Simulation summary

Within DFT-PBE, Be₂LaRh₂ (I4/mmm) is found to have an atomic volume of 16.0 Å3/atom.